Computed values

formula & system & method & remark & total energy difference with respect to the polar Pca2_1 polymorph [meV per formula unit] \\
\hline
antipolar o-HfO₂ (Pbca) doped with 12.5 cat.% Ta and with N on 6.25% of the anion sites & 0 GPa, Hf₂₈Ta₄O₆₀N₄ quasirandom supercell, single configuration & r2SCAN+rVV10 & not checked against measurements & -12.4 \\